compound	theory	total energy change from the initial state [eV]
Si: silicon with 1 As added and 3 Si removed, in charge state −1, structure 8591b3	PBEsol	-0.80
HfO2: monoclinic HfO2 with 2 O added, in charge state −2, structure adc103	PBEsol	-0.40